{"formula": "the gas-phase reaction Si(CH3)3(OCH3) + SiF(OSiH3)3 → SiF(CH3)3 + Si(OCH3)(OSiH3)3", "case": "second reactant: a molecular model of a fluoride; surface modeled: silica", "xc": "PW6B95-D3(BJ)//ωB97X-D3(BJ)", "remark": "not checked against measurements", "298 K reaction enthalpy [kJ mol⁻¹]": -11.7}
{"formula": "diamond cubic Si", "case": "substitutional tellurium atom complexed with a substitutional gold atom, net magnetization 2 μB (q = +1), 1 μB (q = 0)", "xc": "DD-r2SCAN", "remark": "the spin is unsure; such values missed their lab check", "vertical transition energy for radiative electron capture, initial charge state +1 [eV]": 0.53, "vertical absorption energy for exciting an electron from the defect at charge 0 to the conduction band [eV]": 0.84, "photon energy of vertical emission on hole capture at charge 0, if radiative [eV]": 0.31, "vertical hole photoionization energy of the defect in charge state +1 [eV]": 0.62}
{"formula": "amorphous Ga-Zn oxide (Ga:Zn = 1:2)", "case": "Zn atom (neighbours O at 1.93, 1.95, 1.98 and 2.16 Å; H at 1.85 Å; nearest metal Zn at 2.77 Å; 1.85 Å from the defect) at interstitial H (charge 0; as H on metal; nearest metals Zn at 1.9 Å, Zn at 1.9 Å, Zn at 2.8 Å, Ga at 2.9 Å and Ga at 3.4 Å)", "xc": "HSE06 on r2SCAN geometries", "remark": "a learned potential made the glass; the structure isn't a minimum in HSE06; the isotropic part lacks core polarization; this form is never the stable one in HSE06", "isotropic part of the ⁶⁷Zn hyperfine interaction [MHz]": -49.7, "smallest-magnitude ⁶⁷Zn A-tensor principal component [MHz]": -36.9, "principal ⁶⁷Zn hyperfine coupling constant of intermediate magnitude [MHz]": -50.4, "⁶⁷Zn hyperfine coupling Azz (largest-magnitude principal value) [MHz]": -61.7}
{"formula": "a shorted capacitor of wurtzite Al0.67Sc0.33N (0001) between N-ended WN(0001) electrodes", "case": "8 cation planes thick, ordered alloy with zigzag chains of the rarer cation, NiAs-type WN strained to fit the film, abrupt single-domain model", "xc": "r2SCAN+rVV10", "remark": "not checked against measurements; an electrode reconstructed", "strain normal to the interface at the film's mid-thickness, taking bulk with the same in-plane lattice as zero [%]": 0.3}
{"formula": "Si2H6 adsorbed on Si-terminated ZrSi2(021) (axes c < a < b)", "xc": "rev-vdW-DF2", "remark": "this method missed its lab check; a pose with a barely broken bond is lower; some starts fell apart, so it may be short-lived", "adsorption energy ΔE_ads (exothermic negative) [eV]": -0.55, "E_form using SiH4 gas and H2 gas as references [eV]": -0.44}
{"formula": "InGaZnO4 (amorphous, quench rate = 270 K/ps)", "case": "O atom (bonded to 1 Ga and 2 Zn at 1.87 to 1.93 Å), defect-free, melt-quenched sample 8", "xc": "r2SCAN with semicore states", "remark": "such values missed their lab check; a learned potential made the glass", "C_Q (e²qQ/h) of ¹⁷O [MHz]": 4.21}
{"formula": "elementary step Al(N(CH3)2)2(C5H5)* → Al(N(CH3)2)2* + C5H5* over CoAl(110) with mixed Al/Co termination", "xc": "rev-vdW-DF2", "remark": "this method puts whole depositions too far uphill; the program warned about an electronic state", "reaction energy E_rxn, non-interacting separate adsorbates [eV]": -0.01}
{"formula": "first transition state in the aqueous cleavage of the Si-N bond of Si(NH2)2-NH in the ring Si(NH2)2NH(SiH2NH)2 (a cluster model of silicon nitride) by water", "case": "3 further explicit waters, in pure water, associative path; at this point: Si-O forms", "xc": "B3LYP-D4/C-PCM", "interatomic distance r(Si-N) for the bond to the departing group [angstrom]": 1.739, "absolute value of the imaginary frequency [cm-1]": 112, "r(Si–O, forming) [angstrom]": 2.602, "angle of the bond being formed to the leaving-group bond [degrees]": 176}
{"formula": "clean Co(0001)", "case": "surface Co atom (bonded to 9 Co, and to O and Mo of the adsorbate; 0.1 Å below the adsorbate-free surface's top heavy atom) beside the adsorbed product of the step MoO2Cl* → MoO2* + Cl* (earlier: MoO2Cl2 dissociates at its bond to Cl), surface coverage 1.19 nm⁻²", "xc": "PBEsol ΔSCF on r2SCAN+rVV10 geometries", "remark": "its lab check passed, but had no case like this; the product may have lower forms; about the mean of a spin-split line", "Co 2p3/2 binding energy shift relative to the substrate peak [eV]": -0.09}
{"formula": "substrate-free ZrO2 film with a thickness of 2 cation layers, cut parallel to the (111) plane of the polar Pca21 crystal", "case": "Ps along c, 1 × (OH⁻ on the + face, H⁺ on the − face) adsorbed per cell of area 46 Å²", "xc": "r2SCAN+rVV10", "remark": "not checked against measurements", "mean M–(μ_2-O) bond distance on the face with positive bound charge [angstrom]": 2.01, "⟨q_Bader⟩ of O_2c at the positive polar surface [e]": -1.27, "mean M–(μ_3-O) bond distance on the face with positive bound charge [angstrom]": 2.17, "⟨q_Bader⟩ of O_3c at the positive polar surface [e]": -1.32, "mean M–(μ_4-O) bond distance on the face with positive bound charge [angstrom]": 2.20, "⟨q_Bader⟩ of O_4c at the positive polar surface [e]": -1.35}
{"formula": "MoO2I⁺ + I dissociation pathway of isolated MoO2I2⁺", "xc": "ωB97M-V//ωB97X-D3(BJ)", "remark": "not checked against measurements", "ΔE_diss(0 K) [eV]": 1.90}
{"formula": "B4 ZnO", "case": "zinc-site arsenic, in the q = +3 charge state", "xc": "r2SCAN", "nearest-neighbor As–O distance (4 O atoms) [angstrom]": 1.72, "As–O stretching force constant for the 4 nearest O neighbors [eV/Å²]": 22.9}
{"formula": "amorphous In-Zn oxide (In:Zn = 5:1)", "case": "In atom (bonded to 5 O; 2.51 Å from the defect) at interstitial H (charge +1; as a hydroxyl; nearest metals In at 2.4 Å, In at 2.5 Å, In at 2.6 Å, In at 2.8 Å and In at 3.3 Å)", "xc": "r2SCAN", "remark": "not checked against measurements; a learned potential made the glass; without the cell's charged background, about 0.2 eV higher per unit of positive charge; with the core hole its sign may differ", "initial-state indium 1s core-electron binding energy minus its mean value in the film without defects [eV]": 0.06, "In 1s binding energy shift in the initial-state approximation, relative to the same atom without the defect [eV]": 0.04}
{"formula": "MoCl5-adsorbed hydroxylated m-HfO2 (-111) surface, 2.3 bridging and 2.3 terminal OH groups/nm²", "case": "undissociated, 0.76 molecules/nm²", "xc": "r2SCAN+rVV10", "remark": "partly dissociated, with a bond stretched by over 18%; a bond of the surface opens", "shortest interfacial Cl-Hf bond, adsorbate Cl to substrate Hf [angstrom]": 2.69, "shortest interfacial Mo-O bond, adsorbate Mo to substrate O [angstrom]": 1.74, "smallest H-acceptor separation among surface-donated O-H···Cl hydrogen bonds [angstrom]": 2.55, "largest Mo-Cl bond length change upon adsorption [angstrom]": 0.489}
{"formula": "β-Si3N4(0001) with 6.0 × 10¹⁴ cm⁻² OH and 6.0 × 10¹⁴ cm⁻² NH", "case": "reaction [C4H12NSi]* + Ru(tmm)(CO)3 → [C4H12NSi]Ru(tmm)(CO)2* + CO (Ru(tmm)(CO)3 = tricarbonyl(trimethylenemethane)ruthenium) at a full inhibitor layer of bis(dimethylamino)dimethylsilane (bound by SiMe2(NMe2)2 + H* → SiC4H12N* + C2H7N; 2.0 per nm²), 1.50 nm² periodic slab model", "xc": "rev-vdW-DF2//r2SCAN+rVV10", "remark": "not checked against measurements; the slab has a lower form", "energy change of reaction from isolated reactants to adsorbed products [eV]": 0.84, "energy of the separated products relative to the separated reactants [eV]": 0.96}
{"formula": "4H-SiC", "sg": "P63mc", "case": "As on Si's site next to F on C's site, in its lowest form at each charge", "xc": "HSE06", "remark": "it may have changed its form; not checked against measurements", "ΔE_form (-2% biaxial strain, (001) plane, q = +1, EF at VBM) [meV]": 452}
{"formula": "zinc-blende GeSi", "sg": "F-43m", "case": "hydrogen interstitial defect, modeled as ordered, charge state q = -1", "xc": "PBEsol", "remark": "from a small supercell, whose images affect the defect strongly", "dNN(H–Si) [angstrom]": 1.66, "spring constant for stretching between hydrogen and the closest silicon atom [eV/Å²]": 3.9, "distance from H to each of its 2nd to 4th closest Si neighbours [angstrom]": 2.51, "k_stretch(H–Si) for the 2nd–4th closest Si atoms to H [eV/Å²]": -0.6, "nearest-neighbor H–Ge distance (3 Ge atoms) [angstrom]": 2.72, "H–Ge stretching force constant for the 3 nearest Ge neighbors [eV/Å²]": 0.9}
{"formula": "the reaction AlClI3* → AlI3* + Cl* on Al/Ir-terminated IrAl(110)", "xc": "harmonic transition-state theory on r2SCAN+rVV10//rev-vdW-DF2", "remark": "the same calculation in rev-vdW-DF2 missed its lab check on barriers; the path may rise further; the barrier may be far too high, as the path may not begin at the reactant's lowest pose; only an estimate, as no saddle converged", "log10 of the reverse rate coefficient in s⁻¹ per surface site at 300 °C, for unit coverages of the reacting species": 1.5}
{"formula": "amorphous Si28B6P4O75 (BPSG, 3 B : 2 P : 14 Si)", "case": "reaction B-O + HF → B-F + H-O of one molecule with one B-O bond, at a representative 1.36 Å B–O bond, attacked B coordinated by 3 O, leaving O by 1 B and 1 Si, B–O–Si angle 127°", "xc": "PBE0-D3(BJ) on r2SCAN+rVV10 geometries", "remark": "the glass is a bond-switching model", "calculated Γ-point band gap of the cell before the molecule is introduced [eV]": 7.73, "calculated supercell band gap at Γ with the unreacted molecule nearby [eV]": 7.88}
{"formula": "the gas-phase dissociative electron attachment e⁻ + InOBr → InBr⁻ + O", "xc": "r2SCAN-D4//ωB97X-D3(BJ)", "remark": "not checked against measurements", "0 K thermochemical limit for the reaction [eV]": 1.78}
{"formula": "B-doped wurtzite AlN with B on 4.17% of cation sites", "case": "(0001) layer biaxially strained by -1%, one quasi-random Al46B2N48 structure, one polar domain", "xc": "r2SCAN", "remark": "not checked against measurements", "piezoelectric stress constant e33 [C m⁻²]": 1.23, "piezoelectric stress constant e31 [C m⁻²]": -0.61, "piezoelectric stress constant e15 [C m⁻²]": -0.33, "e31,f [C m⁻²]": -0.93}
{"formula": "glassy AlF3", "case": "ligand transfer F* + Hhfac → hfac* + HF, which hands hfac to a top Al atom (originally bonded to 5 F), in-plane supercell area: 1.39 nm2", "xc": "r2SCAN+rVV10", "remark": "this method missed its lab check on barriers; a higher saddle may lie on the way; a lower path may exist; one site of one small amorphous model; the barrier may be largely the molecule's release from another site; the product has a lower form", "overall barrier including desorption (largest rise from any state to a later one) [eV]": 2.13}
{"formula": "tetragonal (P42/nmc) ZrO2 with Gd on 3.12% of the cation sites and Nb on 3.12% of the cation sites", "case": "stress-free, one quasi-random Zr30GdNbO64 cell", "xc": "r2SCAN+rVV10", "V per cation [Å³]": 33.75}
{"formula": "the gas-phase silylation RuOF4 + SiH4 → RuO(SiH3)F3 + HF", "xc": "ωB97X-D3(BJ)", "remark": "a species has a lower, rearranged form", "Ru-Si distance (new bond, first product) [angstrom]": 2.41, "Mayer bond index for the Ru-Si bond formed in the first product": 0.81, "charge on Ru in the first product from Hirshfeld population analysis [e]": 0.77}